| Crystal | Symmetry | Case | Method | Remark | me* [m0] | expt. |
|---|---|---|---|---|---|---|
| AlBN2 | Pmc21, orthorhombic | +2% uniaxial strain along [100] | r2SCAN | doubtful | 0.66 | - |
| HgPbSSe | P3m1, trigonal | - | PBE+U | - | 0.11 | - |
| Ca5Cl2Br8 | P4/n | - | PBEsol | - | 0.97 | - |
| GeMg2N4Sn | Pc, monoclinic | +2% uniaxial strain along [001] | PBEsol | - | 0.20 | - |
| Al4AsP3 | R3m, rhombohedral | -2% uniaxial strain along [1-100] | PBE | - | 0.34 | - |
| wurtzite GaP | P63mc, hexagonal | -1.5% biaxial strain in the (0001) plane | PBE | - | 0.32 | GaP (F-43m): electron mass = 0.25 m_e (n-type, cyclotron mass, B along [100], pulsed-field cyclotron resonance) |
| AsB3GaN3 | Cm, monoclinic | at 4 GPa | rev-vdW-DF2 | doubtful: the gap is so narrow that the bands may be inverted | 0.68 | - |
| Ga8S3Se5 | P3m1, trigonal | - | PBE+D3(BJ) | - | 0.17 | - |
| AlB3N4 | Imm2 | at 4.5 GPa | rev-vdW-DF2 | doubtful | 1.68 | - |
| NaO | Immm, orthorhombic | -2.4% biaxial strain in the (010) plane | r²SCAN+D3(BJ) | - | 0.74 | - |
| In2O5P | P-1, triclinic | -1.5% biaxial strain in the (001) plane, other dimensions held | PBE | - | 0.62 | - |
| O4SiTi | P-6m2, hexagonal | +3% uniaxial strain along [1-100] | PBE | doubtful | 8.11 | - |
| Pb4SnSeTe4 | Imm2 | -1.2% uniaxial strain along [001] | PBE | - | 0.15 | - |
| GeO8Sn3 | Cmmm, orthorhombic | -2% uniaxial strain along [001] | PBE | - | 0.18 | - |
| Al4CdO7 | C2/c, monoclinic | +2.4% uniaxial strain along [100], other dimensions held | r2SCAN | - | 0.42 | - |
| AlInN2 | P3m1, trigonal | +1.5% biaxial strain in the (0001) plane | AM05 | - | 0.14 | - |